At the MACE-MPA-0 (machine-learned potential) level, BaPbSr2Hf4O12 (I4/mmm) shows a highest Γ-point phonon frequency of the simulation cell of 798.4 1/cm.